First-principles data

Formula, Space group, Method, Remark, Top optical phonon [cm⁻¹]
LaNi2B2C, I4/mmm, HSE06 hybrid DFT, without LO-TO splitting, 1291